Calculated properties

Crystal	Symmetry	Functional	Electronic density of states near the Fermi level (within about 0.4 eV) [states/eV per atom]
La3Sc2Ge3	P63/mcm, #193	rev-vdW-DF2	1.028